Computed values

With HSE06, we obtain for monoclinic Au2Ba2Te2Se in C2/m an energy of formation of -1.23 eV per atom.
With r²SCAN, we obtain for In3Ga2P2As3 in Imm2 (-3.6% biaxial strain in the (010) plane, other dimensions held) an energy relative to the unstrained cell of 36.25 meV/atom and a mean in-plane stress, positive in tension of -6.863 GPa.